HSE run on unsaturated Si bond (backing atoms Ge, Ge, O) in the vicinity of the boundary between HfO2/SiO2 and Si0.75Ge0.25(001) constrained to the Si in-plane lattice parameter, 0.4 Å into the Si0.75Ge0.25 from interface 4, the lower (001) face of Si0.75Ge0.25 against SiO2, total charge 0, reaction: among the atoms of Si• + H2S, a step that breaks Hf-S and forms Si-S and Hf-H (remark: one path at one site in one model; not checked against measurements) finished: energy of the reaction-path starting point relative to the neutral dangling bond and H2S at infinite separation = -0.32 eV, final-state energy on the reaction path, measured from the unreacted neutral dangling bond and isolated H2S = 0.14 eV